cubic CaF2, aluminum in an interstitial position (Al_i) | DFT-r2SCAN (remark: this charge state isn't settled) | dNN(Al–F) at q = +3 1.79 Å | dNN(Al–F) at q = +1 1.93 Å | dNN(Al–F) at q = 0 1.87 Å | dNN(Al–F) at q = -1 1.97 Å | dNN(Al–Ca) at q = -4 2.55 Å | dNN(Al–Ca) at q = -5 2.60 Å
rutile MgF2 in P42/mnm, interstitial Al | DFT-HSE06 (remark: this charge state isn't settled) | dNN(Al–F) at q = +3 1.73 Å | dNN(Al–F) at q = +1 1.81 Å